Calculated properties

RPBE//rev-vdW-DF2 gives the reaction C6H6* → CHCHCHCHCHCH* on Cu(111) a TS energy vs. gas-phase reactant of 3.24 eV.

RPBE//rev-vdW-DF2 gives O2(ads) → 2 O(ads) on Ir(111) with 5.8 preadsorbed O atoms per nm² (1.03 nm² cell) (remark: any barrier to entering the layer is left out) a TS energy vs. gas-phase reactant of -0.28 eV.

r2SCAN+rVV10//rev-vdW-DF2 predicts that the reaction SiCl2I2* → SiCl2I* + I* on Si-terminated tetragonal MoSi2(112) (remark: the same calculation in rev-vdW-DF2 missed its lab check) has a TS energy vs. gas-phase reactant of -0.57 eV.

r2SCAN+rVV10//rev-vdW-DF2 predicts that *BH3 → *BH2 + *H on Ru(0001) predosed with fluorine to 11.8 atoms nm⁻² (1.02 nm² cell) (remark: the same calculation in rev-vdW-DF2 missed its lab check on clean surfaces' barriers; the barrier may be too high, as the path starts above the reactants' lowest state; any barrier to entering the layer is left out) has a TS energy vs. gas-phase reactant of -0.65 eV.

rev-vdW-DF2 predicts that TiF4* → TiF3* + F* on Si-terminated C54-TiSi2(111) with 17.6 Ti/nm² preadsorbed (1.36 nm² cell) (remark: this method missed its lab check on clean surfaces' barriers; the saddle has no imaginary mode on a rigid slab) has a TS energy vs. gas-phase reactant of -4.46 eV.

r2SCAN+rVV10//rev-vdW-DF2 gives the reaction Ni(tmeda)Cl2* → Ni(CH3N(CH3)CH2CHN(CH3)CH3)Cl2* + H* on Al/Ni-terminated NiAl(110) precovered with 12.2 Al per nm² (1.64 nm² cell, tmeda: tetramethylethylenediamine) (remark: the same calculation in rev-vdW-DF2 missed its lab check on clean surfaces' barriers; the surface itself rearranges; only an estimate, as no saddle converged; may be bound too weakly, as this method favours another spin) a TS energy vs. gas-phase reactant of -0.47 eV.

RPBE//rev-vdW-DF2 predicts that *MoCl5 → *MoCl4 + *Cl on Mo(110) predosed with hydrogen to 5.3 atoms nm⁻² (1.12 nm² cell) (remark: further bonds break past the saddle; the top lies below the separated reactants or products) has a TS energy vs. gas-phase reactant of -4.14 eV.

optB88-vdW//rev-vdW-DF2 predicts that the reaction Ru(chd)(CO)3* → Ru(cyclo[CH2CHCHCHCHCH])(CO)3* + H* on Al-terminated RuAl(100) (chd: 1,3-cyclohexadiene) (remark: the same calculation in rev-vdW-DF2 missed its lab check; the barrier may be too low, as DFT didn't follow the whole path) has a TS energy vs. gas-phase reactant of -0.70 eV.

RPBE//rev-vdW-DF2 gives the reaction Cu(acac)2* → Cu(acac)* + acac* on Al-terminated θ-CuAl2(001) precovered with 1.1 acac per nm² (1.83 nm² cell, acac: acetylacetonate) (remark: the barrier may be far too high, as the path may not begin at the reactant's lowest pose; the surface itself rearranges) a TS energy vs. gas-phase reactant of -0.99 eV.

r2SCAN+rVV10//rev-vdW-DF2 gives Si3H8(ads) → SiH3SiHSiH3(ads) + H(ads) on TiSi(210) (Si termination, b < c < a setting) (remark: the same calculation in rev-vdW-DF2 missed its lab check; it probably has a faster way to split) a TS energy vs. gas-phase reactant of -1.84 eV.

RPBE//rev-vdW-DF2 gives the cyclo[CH2CH2CH2CH2CHCH](a) → cyclo[CH2CH2CH2CHCHCH](a) + H(a) step on an Al3Ti(110) slab with Al termination a TS energy vs. gas-phase reactant of 1.55 eV.

RPBE//rev-vdW-DF2 gives the dissociation step O2(a) → 2 O(a) over Rh(111) with an acac surface density of 1.3 nm⁻² (1.57 nm² cell, acac: acetylacetonate) (remark: any barrier to entering the layer is left out) a TS energy vs. gas-phase reactant of -0.85 eV.

RPBE//rev-vdW-DF2 predicts that the reaction C6H6* → cyclo[CCHCHCHCHCH]* + H* on Si-terminated Mo3Si(110) has a TS energy vs. gas-phase reactant of 1.31 eV.

r2SCAN+rVV10//rev-vdW-DF2 predicts that the reaction iPr-dad* → 2 CH3CH(CH3)NCH* on Ni/Si-terminated NiSi(111) (iPr-dad: 1,4-diisopropyl-1,4-diazabutadiene) (remark: the same calculation in rev-vdW-DF2 missed its lab check; the barrier may be too low, as DFT didn't follow the whole path) has a TS energy vs. gas-phase reactant of -3.21 eV.

RPBE//rev-vdW-DF2 predicts that the reaction Co(iPr-dad)2* → Co(iPr-dad)* + iPr-dad* on Si-terminated CoSi2(111) (iPr-dad: 1,4-diisopropyl-1,4-diazabutadiene) (remark: DFT didn't follow the whole path) has a TS energy vs. gas-phase reactant of 0.93 eV.